TiAl3 [I4/mmm], interstitial P, under 1 bar of P2, if no compound forms; RPBE on rescaled r2SCAN geometries (remark: not checked against measurements); log10 of the solubility in P atoms per host atom (100 °C) -16.6; log10 of the solubility in P atoms per host atom (400 °C) -11.4; log10 of the solubility in P atoms per host atom (800 °C) -9.0
orthorhombic Ni₂Si [Pnma], Pᵢ, host Si forced off its site and replaced there by P, exposed to 1 bar PH₃ + 1 bar H₂, compound formation suppressed; PBEsol on rescaled r2SCAN geometries (remark: not checked against measurements; the lowest interstitial has a host atom off its site, which may take a high barrier to reach; in the undisturbed crystal it would dissolve less, bind to vacancies more strongly and perhaps move faster); log10 of the solubility in P atoms per host atom (100 °C) -40.2; log10 of the solubility in P atoms per host atom (400 °C) -22.2; log10 of the solubility in P atoms per host atom (800 °C) -13.8
cubic Al₂Au [Fm-3m], Pᵢ, P on the Au site with the host atom pushed off it, p(P2) = 1 bar, assuming no compound formation; PBEsol on rescaled r2SCAN geometries (remark: not checked against measurements; the lowest interstitial has a host atom off its site, which may take a high barrier to reach; in the undisturbed crystal it would dissolve less, bind to vacancies more strongly and perhaps move faster); log10 of the solubility in P atoms per host atom (100 °C) -9.9; log10 of the solubility in P atoms per host atom (400 °C) -7.2; log10 of the solubility in P atoms per host atom (800 °C) -5.8
orthorhombic RhSi [Pnma], Pᵢ, P on the Si site with the host atom pushed off it, p(P2) = 1 bar, assuming no compound formation; r2SCAN (remark: not checked against measurements; the lowest interstitial has a host atom off its site, which may take a high barrier to reach; in the undisturbed crystal it would dissolve less, bind to vacancies more strongly and perhaps move faster); log10 of the solubility in P atoms per host atom (100 °C) -25.9; log10 of the solubility in P atoms per host atom (400 °C) -16.4; log10 of the solubility in P atoms per host atom (800 °C) -11.8